Computed values

At the HSE06 level, Ni<sub>Zr</sub> in baddeleyite (ZrO<sub>2</sub>) (charge 0, spin 1, about C1 symmetry, nucleus: O with 1 Ni at 2.18 Å and 2 Zr at 2.25 to 2.28 Å, 2.18 Å from the atom with the most spin) (remark: a lower, rearranged state exists) shows an isotropic part of the ¹⁷O hyperfine tensor of -45.4 MHz, a ¹⁷O anisotropic hfi parameter (A∥ − a)/2 of -63.5 MHz, a ¹⁷O nuclear quadrupole coupling e²Qq/h of -15.0 MHz, a quadrupole asymmetry parameter of 0.18, a Voronoi spin population of the atom of 0.962 electrons and a site-projected net spin of s character (PAW sphere) of 0.018 electrons.